Task: estimate the PBEsol ΔSCF on r2SCAN+rVV10 geometries result for a surface Hf atom (bonded to 6 O; 0.8 Å below the adsorbate-free surface's top heavy atom) beside intact adsorbed C2H4 on pristine (001) facet of m-HfO2 (adsorbate coverage of 0.95 per nm²) (remark: its lab check passed, but had no case like this; the surface is metastable, as it has a lower form; its calibration, in a metal, may not carry over; a bond of the surface opens; less sure for a transition metal in a compound).
Answer: core-level Hf 4f7/2 binding energy (from the vacuum level of the adsorbate-free surface, calibrated to one measured line) 21.82 eV